DFT results

Calculations on the (100) surface of Pt4In intermetallic (I4/m) (9.4 Å slab) with r2SCAN yield a density of states within about 0.2 eV of the Fermi level of 0.779 states/eV per atom.
Calculations on LiZn3Sc8Ni4 intermetallic (I4/mmm) with GAM yield a formation energy of -0.3 eV per atom.
With PBEsol, we obtain for a (100)-oriented In4GaNAs4 surface (I-4) (4.5 Å slab) a surface energy of 1.0 J/m².
Calculations on Co2AgNi6Cu6 intermetallic (Fmm2) with EAM (force field) yield a volume of 12 Å³ per atom.
Calculations on a neutral vacancy on the Ag sublattice (VAg) in AgSn4 intermetallic (C2/m) (Sn-rich environment, 30 atoms per supercell) with PBEsol yield a formation energy of 0.3 eV.
Calculations on a substitutional Ga impurity at the Rh site (GaRh) in calcium rhodium nitride CaRhN (P4_2/mmc) (1 out of 8) with r2SCAN yield a substitution energy of 0.4 eV.
With WC, we obtain for a substitutional Pt impurity at the Pd site (PtPd) (site 3 of 4) in Ca2ZrPd9 intermetallic (P4/mmm) (1 out of 18) a density of states within about 0.4 eV of the Fermi level of 0.657 states/eV per atom.
Calculations on a substitutional Ge impurity at the P site (Ge(P)) in epsilon-VPO5 (Cc) (1 out of 4) with HSE06 yield a theoretical widest gap near the Fermi level of 2.367 eV, a theoretical gap between filled and empty levels of 0.938 eV, a net spin moment of the cell of 1 μB and a largest spin moment on one atom of 0.386 μB.